First-principles data

At the PBEsol, harmonic level, HfGe (space group Fm-3m) (element: Ge) shows a root-mean-square displacement of Ge along one axis at 298 K by PBEsol of 0.072 Å.
According to r²SCAN, SrAsH (space group Cmcm) has a formation energy of -0.81 eV per atom.